Compound  System  Functional  Remark  Result
clean ruthenium (0001) surface  ordered monolayer of the thiol C4H10S (R-SH → RS* + ½ H2, R = butyl)  rev-vdW-DF2  this kind of calculation missed its lab check  molecular areal density of lowest energy per molecule (candidates 3.97, 4.54 and 5.29) 3.97 molecules/nm²
bare (111)-oriented Cu2O surface  ordered monolayer of the carboxylic acid C12H24O3 (R-COOH → RCOO* + H*, R = 11-hydroxyundecyl, H* on a surface anion)  r2SCAN+rVV10 on rev-vdW-DF2 geometries  this kind of calculation missed its lab check; a non-stoichiometric surface may be more stable; at one density or more, not every molecule is bonded to the surface; at one density or more, protons moved, so the layer isn't quite the equation's product; at one density or more, includes a rearrangement of the surface  most favorable packing density by energy per molecule (3.23 or 4.84) 3.23 molecules/nm²
clean molybdenum (110) surface  ordered monolayer of the thiol C2H6S (R-SH → RS* + ½ H2, R = ethyl)  optB88-vdW on rev-vdW-DF2 geometries  this kind of calculation missed its lab check  molecular areal density of lowest energy per molecule (candidates 3.58, 4.09 and 4.77) 3.58 molecules/nm²
clean copper (111) surface  ordered monolayer of the alcohol C8H18O (R-OH → RO* + ½ H2, R = octyl)  r2SCAN+rVV10 on rev-vdW-DF2 geometries  this kind of calculation missed its lab check  molecular areal density of lowest energy per molecule (candidates 3.64, 4.55 and 5.21) 3.64 molecules/nm²
α-quartz SiO2(0001) surface with a geminal silanol density of 9.7 nm⁻²  ordered monolayer of the silanetriol C11H24O3Si (O-H* + R-Si(OH)3 → O-Si(OH)2R* + H2O, R = undec-10-enyl)  rev-vdW-DF2  this kind of calculation missed its lab check; the silanes aren't cross-linked; at one density or more, includes a rearrangement of the surface  most favorable packing density by energy per molecule (3.25 or 4.87) 4.87 molecules/nm²
hydroxyl-terminated α-Al2O3(0001) (bridging OH, 15.3 nm⁻²)  ordered monolayer of the silanetriol C11H26O4Si (O-H* + R-Si(OH)3 → O-Si(OH)2R* + H2O, R = 11-hydroxyundecyl)  optB88-vdW on rev-vdW-DF2 geometries  this kind of calculation missed its lab check; the silanes aren't cross-linked  most favorable packing density by energy per molecule (3.41 or 5.11) 3.41 molecules/nm²
clean monoclinic ZrO2(-111)  ordered monolayer of the carboxylic acid C13H26O2 (R-COOH → RCOO* + H*, R = dodecyl, H* on a surface anion)  optB88-vdW on rev-vdW-DF2 geometries  this kind of calculation missed its lab check  most favorable packing density by energy per molecule (2.25 or 4.51) 2.25 molecules/nm²
clean gold (111) surface  ordered monolayer of the thiol C10H5F17S (R-SH → RS* + ½ H2, R = 1H,1H,2H,2H-perfluorodecyl)  r2SCAN+rVV10 on rev-vdW-DF2 geometries  this kind of calculation missed its lab check; without the metal adatoms that real thiolates bind; without the herringbone reconstruction  molecular areal density of lowest energy per molecule (candidates 2.29, 2.75 and 3.43) 2.29 molecules/nm²
bare W(110)  ordered monolayer of the sulfonic acid C12H26O3S (R-SO3H → RSO3* + ½ H2, R = dodecyl)  rev-vdW-DF2  this kind of calculation missed its lab check  molecular areal density of lowest energy per molecule (candidates 3.54, 4.04 and 4.72) 4.72 molecules/nm²
bare wurtzite ZnO(10-10)  ordered monolayer of the phosphonic acid C7H9O3P (R-PO(OH)2 → RPO3H* + H*, R = benzyl, H* on a surface anion)  BEEF-vdW on rev-vdW-DF2 geometries  this kind of calculation missed its lab check; at one density or more, protons moved, so the layer isn't quite the equation's product  molecular areal density of lowest energy per molecule (candidates 2.39, 2.98 and 3.98) 2.39 molecules/nm²
clean monoclinic HfO2(001)  ordered monolayer of the carboxylic acid C7H6O2 (R-COOH → RCOO* + H*, R = phenyl, H* on a surface anion)  optB88-vdW on rev-vdW-DF2 geometries  this kind of calculation missed its lab check; at one density or more, includes a rearrangement of the surface  most favorable packing density by energy per molecule (2.53 or 3.79) 2.53 molecules/nm²
TiO2 (anatase, (101) surface, no adsorbates)  ordered monolayer of the alcohol C8H18O (R-OH → RO* + H*, R = octyl, H* on a surface anion)  optB88-vdW on rev-vdW-DF2 geometries  this kind of calculation missed its lab check; at one density or more, protons moved, so the layer isn't quite the equation's product  molecular areal density of lowest energy per molecule (candidates 2.58, 3.45 and 5.17) 5.17 molecules/nm²
clean cobalt (0001) surface  ordered monolayer of the phosphonic acid C11H23O3P (R-PO(OH)2 → RPO3H* + ½ H2, R = undec-10-enyl)  BEEF-vdW on rev-vdW-DF2 geometries  this kind of calculation missed its lab check  molecular areal density of lowest energy per molecule (candidates 3.17, 3.81 and 4.76) 4.76 molecules/nm²
clean silver (111) surface  ordered monolayer of the thiol C18H38S (R-SH → RS* + ½ H2, R = octadecyl)  r2SCAN+rVV10 on rev-vdW-DF2 geometries  this kind of calculation missed its lab check; without the metal adatoms that real thiolates bind  molecular areal density of lowest energy per molecule (candidates 3.97, 4.63 and 5.56) 3.97 molecules/nm²
β-Si3N4(0001) (6.0 OH/nm², 6.0 NH/nm²)  ordered monolayer of the silanetriol C12H12O3Si (O-H* + R-Si(OH)3 → O-Si(OH)2R* + H2O, R = biphenyl-4-yl)  r2SCAN+rVV10 on rev-vdW-DF2 geometries  this kind of calculation missed its lab check; the silanes aren't cross-linked  most favorable packing density by energy per molecule (2 or 4) 2.00 molecules/nm²
bare rutile SnO2(110)  ordered monolayer of the thiol C18H38S (R-SH → RS* + H*, R = octadecyl, H* on a surface anion)  BEEF-vdW on rev-vdW-DF2 geometries  this kind of calculation missed its lab check; sensitive to the slab's thickness; at one density or more, the slab's gap closes, so charge may pass between its sides  molecular areal density of lowest energy per molecule (candidates 2.33, 3.11 and 4.66) 2.33 molecules/nm²
bare (100)-oriented TiN surface  ordered monolayer of the thiol C2H6S (R-SH → RS* + ½ H2, R = ethyl)  BEEF-vdW on rev-vdW-DF2 geometries  this kind of calculation missed its lab check  molecular areal density of lowest energy per molecule (candidates 3.2, 3.74 and 4.48) 4.48 molecules/nm²